compound, system, functional, remark, ¹⁷O NMR quadrupolar coupling parameter C_Q [MHz], electric field gradient asymmetry parameter
a-InGaZnO4 obtained at a quenching rate of 270 K ps⁻¹, "O atom (bonded to 2 In and 1 Ga at 1.86 to 2.15 Å), defect-free, melt-quenched sample 1", r²SCAN, such values missed their lab check; a learned potential made the glass, 3.78, 0.65